With PBEsol+DMFT, we obtain for orthorhombic Co$_3$Ni (space group Pmmn, no. 59) a long-time d-shell moment in the paramagnet (maximum over sites) of 0.896 μB, a largest instantaneous d-shell moment m$_{inst}$ of 1.646 μB and a quasiparticle mass enhancement 1/Z of 2.380.
With PBEsol+DMFT, we obtain for orthorhombic IrRh$_2$CoO$_8$ (space group Cmmm, no. 65) a long-time d-shell moment in the paramagnet (maximum over sites) of 0.195 μB and a largest instantaneous d-shell moment m$_{inst}$ of 1.256 μB.
Calculations on an indium-on-manganese substitution in tetragonal MnS (space group I$\bar{4}$m2, no. 119) (substitution level 1/16) with PBEsol+DMFT yield a long-time d-shell moment in the paramagnet (maximum over sites) of 4.759 μB and a largest instantaneous d-shell moment m$_{inst}$ of 4.784 μB.
Calculations on cubic VCrMnSi (space group F$\bar{4}$3m, no. 216) with PBEsol+DMFT yield a long-time d-shell moment in the paramagnet (maximum over sites) of 0.649 μB and a largest instantaneous d-shell moment m$_{inst}$ of 2.023 μB.
Calculations on MnNi5P (space group P4/mmm) with PBEsol+DMFT yield a long-time d-shell moment in the paramagnet (maximum over sites) of 3.644 μB and a largest instantaneous d-shell moment m$_{inst}$ of 3.785 μB.
With PBEsol+DMFT, we obtain for a neutral S vacancy (next to 2 Hf and 1 Ti) in HfTiS4 (space group P21/m) (36-atom cell) (remark: doubtful: differences from other cells or methods may come from unequal k-meshes, smearings or other settings) a long-time d-shell moment in the paramagnet (maximum over sites) of 0.253 μB and a largest instantaneous d-shell moment m$_{inst}$ of 1.446 μB.
Calculations on a slab cut parallel to the (100) plane of FeCo$_2$Pt (≈7 Å thick, Fe → Ru substitution at the outermost Fe sites) with PBEsol+DMFT yield a long-time d-shell moment in the paramagnet (maximum over sites) of 2.277 μB and a largest instantaneous d-shell moment m$_{inst}$ of 2.623 μB.
With PBEsol+DMFT, we obtain for a neutral N vacancy (next to 6 Ti) in Zr2Ti2CrN5 (space group R3m) (40-atom cell) a long-time d-shell moment in the paramagnet (maximum over sites) of 2.406 μB and a largest instantaneous d-shell moment m$_{inst}$ of 2.756 μB.
With PBEsol+DMFT, we obtain for hexagonal Fe$_2$CoNi (space group P$\bar{6}$m2, no. 187) a long-time d-shell moment in the paramagnet (maximum over sites) of 1.320 μB and a largest instantaneous d-shell moment m$_{inst}$ of 2.180 μB.
Calculations on an isolated sheet of triclinic CuV$_2$F$_{12}$ (space group P$\bar{1}$, no. 2) (1-layer slab) with PBEsol+DMFT yield a long-time d-shell moment in the paramagnet (maximum over sites) of 0.967 μB and a largest instantaneous d-shell moment m$_{inst}$ of 0.993 μB.
With PBEsol+DMFT, we obtain for Co substituting for Bi in Bi2Si3O9 (space group P63/m) (1 in 4) a long-time d-shell moment in the paramagnet (maximum over sites) of 3.750 μB and a largest instantaneous d-shell moment m$_{inst}$ of 3.779 μB.
With PBEsol+DMFT, we obtain for a neutral oxygen vacancy defect (next to 2 Ti and 1 W) in orthorhombic HfWTi$_2$O$_8$ (space group Cmmm, no. 65) (24-atom supercell) a long-time d-shell moment in the paramagnet (maximum over sites) of 0.065 μB and a largest instantaneous d-shell moment m$_{inst}$ of 1.238 μB.
Calculations on monoclinic Mn$_6$CoGe (space group C2/m, no. 12) with PBEsol+DMFT yield a long-time d-shell moment in the paramagnet (maximum over sites) of 3.010 μB and a largest instantaneous d-shell moment m$_{inst}$ of 3.321 μB.
With PBEsol+DMFT, we obtain for a neutral sulfur vacancy defect in cubic Mn$_2$GeS$_4$ (space group Fd$\bar{3}$m, no. 227) (28-atom supercell) a long-time d-shell moment in the paramagnet (maximum over sites) of 4.486 μB and a largest instantaneous d-shell moment m$_{inst}$ of 4.533 μB.
With PBEsol+DMFT, we obtain for the (101) surface of tetragonal ScTi$_2$Fe$_3$ (space group P4/mmm, no. 123) (11.2 Å thick) a long-time d-shell moment in the paramagnet (maximum over sites) of 2.295 μB and a largest instantaneous d-shell moment m$_{inst}$ of 2.590 μB.
Calculations on monoclinic RuPd$_3$Ni$_2$ (space group P2/m, no. 10) with PBEsol+DMFT yield a long-time d-shell moment in the paramagnet (maximum over sites) of 0.741 μB, a largest instantaneous d-shell moment m$_{inst}$ of 1.726 μB and a quasiparticle mass enhancement 1/Z of 1.793.